DFT results

formula & symmetry & case & functional & frequency below which heat is carried (50%) [cm-1] & frequency below which heat is carried (90%) [cm-1] \\
\hline
Mg2SeBr2 & R-3m & at 300 K & r2SCAN+rVV10 & 59 & 123 \\
Ho2ZnS4 & Pnma & at 600 K & DFT-r2SCAN & 31 & 75 \\
Ba2Hf3O8 & C2/m & temp. 300 K & DFT-r2SCAN & 46 & 133 \\
ZnInGaSe3S & P1 & temp. 600 K & r2SCAN+rVV10 & 36 & 64 \\